rev-vdW-DF2 run on AlB2P3 (space group Cmcm), P = 1 GPa finished: distance from B to its farthest first-shell neighbor = 1.910 Å, volumetric change = -3.608 %
PBE run on CoNi3B2 (space group Fmm2), -0.75% biaxial strain in the (001) plane finished: distance from B to its farthest first-shell neighbor = 2.145 Å, lattice strain perpendicular to the (001) planes = 0.591 %